Calculated properties

crystal; space group; method; states at Fermi level with spin-orbit coupling [per eV per atom]; cohesive energy with spin-orbit coupling [eV/atom]
Fe3Ir2Pt; P4/mmm; r²SCAN; 0.56; 5.54